Computed values

δ2-MoN, under +1.8% shear between [11-20] and [1-100] by PET-MAD-S 1.6 (machine-learned potential) => E_strained − E_unstrained 1.134 meV per atom, shearing stress 2.068 GPa
Mg2HgS2Te in P3m1, [0001] axis strained uniaxially by -0.5% by DFT (r2SCAN) => E_strained − E_unstrained 0.138 meV per atom, uniaxial stress (tension positive) -0.309 GPa
AuSbO2 in R-3m, (0001) plane strained biaxially by -3% by MACE-MPA-0 (machine-learned potential) => E_strained − E_unstrained 9.514 meV per atom, half-trace of the in-plane stress tensor (compression negative) -3.027 GPa
SnWTi2 in Cmcm, under +1.5% shear between [010] and [001] by PET-OMat-S (machine-learned potential) => E_strained − E_unstrained 0.662 meV per atom, shearing stress 0.814 GPa
LaSO in Cmce, (010) in-plane biaxial strain of -3.6%, no out-of-plane cell relaxation by SCAN => E_strained − E_unstrained 38.79 meV per atom, half-trace of the in-plane stress tensor (compression negative) -9.371 GPa
HfBa2OS3 in Immm, (001) plane strained biaxially by -0.5% by vdW-DF-cx => E_strained − E_unstrained 0.793 meV per atom, half-trace of the in-plane stress tensor (compression negative) -1.087 GPa
2H-NiSrO3, [1-100] axis strained uniaxially by +3% by r²SCAN+rVV10 => E_strained − E_unstrained 5.471 meV per atom, uniaxial stress (tension positive) 4.881 GPa
VSr2GeO6 in Fm-3m, under +1.5% shear between [001] and [110] by DFT (r2SCAN) (remark: doubtful) => E_strained − E_unstrained 1.139 meV per atom, shearing stress 2.169 GPa